Simulation summary

1. InGaZnO4 in a low-density amorphous state at 5.24 g/cm³, O atom (bonded to 1 Ga and 2 Zn; 2.86 Å from the defect) at interstitial H (charge +1; as a hydroxyl; nearest metals Ga at 2.3 Å, Zn at 2.6 Å, Zn at 2.8 Å, Ga at 3.3 Å and In at 3.5 Å): r2SCAN (remark: such values missed their lab check; a learned potential made the glass) ¹⁷O QCC (C_Q) 5.56 MHz, electric field gradient asymmetry parameter 0.30
2. amorphous phase of In-Ga-Zn-O with 4:2:3 cation stoichiometry, O atom (bonded to 2 In and 1 Ga; 3.29 Å from the defect) at an O vacancy (charge 0; the missing O was bonded to 3 In; nearest metals In at 1.5 Å, In at 2.1 Å, In at 2.5 Å, Zn at 2.8 Å and Zn at 3.3 Å): r2SCAN (remark: such values missed their lab check; a learned potential made the glass) ¹⁷O QCC (C_Q) 4.21 MHz, electric field gradient asymmetry parameter 0.17
3. amorphous phase of In-Ga-Zn-O with 5:1:3 cation stoichiometry, O atom (bonded to 2 Ga and 1 Zn; 2.53 Å from the defect) at interstitial H (charge -1; as a hydroxyl; nearest metals Ga at 2.4 Å, Ga at 2.5 Å, In at 2.6 Å, Zn at 3.0 Å and In at 3.1 Å): HSE06 on r2SCAN geometries (remark: such values missed their lab check; a learned potential made the glass; it may ionize in a larger cell; metals trap two of the electrons, and in HSE06 such forms are almost never as stable as charge +1; includes a lasting rearrangement of the glass) ¹⁷O QCC (C_Q) 4.06 MHz
4. amorphous phase of In-Ga-Zn-O with 1:1:2 cation stoichiometry, O atom (bonded to 2 In and 2 Zn at 2.03 to 2.32 Å), melt-quench model no. 4, without defects: r2SCAN with semicore states (remark: such values missed their lab check; a learned potential made the glass; the sign means little, as η is near 1) ¹⁷O QCC (C_Q) 2.13 MHz